DFT results

Crystal & Method & Remark & Valence band offset of the film with respect to the substrate [eV] & Conduction band offset of the film with respect to the substrate [eV] \\
\hline
orthorhombic DyCl3(001)/orthorhombic MgTi2O5(023) & r2SCAN+rVV10 with HSE06 band edges & 4f levels left out & 0.717 & 1.05 \\
cubic GaN(100)/cubic PbTe(100) & r2SCAN+rVV10 with HSE06 band edges & - & -1.92 & 0.699 \\
rhombohedral Sb2Te3(0001)/cubic BeSe(110) & r2SCAN+rVV10 with HSE06 band edges & - & 1.65 & -1.47 \\
tetragonal KrF2(101)/rhombohedral Al2O3(01-12) & r2SCAN+rVV10 with HSE06 band edges & - & -0.716 & -4.27 \\
R-3m Sr2NBr(10-14) on P21/c Pb2O3(10-1) & r2SCAN+rVV10 with HSE06 band edges & - & 1.32 & 2.21 \\
cubic GaAs(100)/orthorhombic Sr3Sn2O7(100) & r2SCAN+rVV10 with HSE06 band edges & - & 3.14 & 0.316 \\
monoclinic Ba2ZnO3(001)/cubic SrTiO3(100) & r2SCAN+rVV10 with HSE06 band edges & - & -0.436 & 0.697 \\
Ia-3 Sc2O3(100) on Pca21 HfO2(100), fit 2 & r2SCAN+rVV10 with HSE06 band edges & - & 0.453 & 0.0979 \\
tetragonal Sr2TiO4(001)/tetragonal LaSF(001), lattice match 3 & r2SCAN+rVV10 with HSE06 band edges & - & -0.155 & 1.03 \\
rhombohedral CsICl2(10-11)/tetragonal HgCdTe2(112) [zincblende (110)] & r2SCAN+rVV10 with HSE06 band edges & - & -1.54 & 1.23 \\
orthorhombic Rb2ZnCl4(001)/hexagonal MoTe2(0001) & r2SCAN+rVV10 with HSE06 band edges & - & -2.29 & 2.46 \\
Pnma NdScO3(001) on Pm-3m BaSnO3(110) & r2SCAN+rVV10 with HSE06 band edges & 4f levels left out & 0.553 & 4.09 \\
cubic Li2Te(111)/hexagonal MoTe2(0001) & r2SCAN+rVV10 with HSE06 band edges & - & 0.240 & 1.95 \\
tetragonal InGaP2(001) [zincblende (100)]/cubic NaCl(100) & r2SCAN+rVV10 with HSE06 band edges & - & 3.90 & -1.01 \\
cubic CaTe(100)/cubic Ag2MoO4(110), lattice match 2 & r2SCAN+rVV10 with HSE06 band edges & - & 1.22 & -0.255 \\
hexagonal WSe2(0001)/orthorhombic MgGeN2(010) & r2SCAN+rVV10 with HSE06 band edges & - & 1.29 & -1.46 \\
cubic CdF2(110)/cubic Sr3BiN(110) & r2SCAN+rVV10 with HSE06 band edges & - & -5.30 & -0.797 \\
trigonal MgBr2(0001)/hexagonal ZnO(0001)A & r2SCAN+rVV10 with HSE06 band edges & - & 0.579 & 3.52 \\
trigonal SrZn2As2(10-11)/cubic Ge(110), lattice match 3 & r2SCAN+rVV10 with HSE06 band edges & - & -0.500 & -0.0839 \\
rhombohedral Sb2Te3(0001)/hexagonal K3As(0001) & r2SCAN+rVV10 with HSE06 band edges & - & -0.170 & -0.687 \\
trigonal Tm2O2S(0001)/rhombohedral AlF3(0001) & r2SCAN+rVV10 with HSE06 band edges & 4f levels left out & 7.23 & 0.613 \\
tetragonal Ba2SnO4(001)/tetragonal AgAlS2(101) & r2SCAN+rVV10 with HSE06 band edges & - & -0.526 & 0.704 \\
rhombohedral Bi2Se3(0001)/cubic InP(111)B & r2SCAN+rVV10 with HSE06 band edges & - & 0.453 & -0.708 \\
hexagonal LaSeF(10-10)/cubic AlAs(110) & r2SCAN+rVV10 with HSE06 band edges & - & -0.915 & -0.447 \\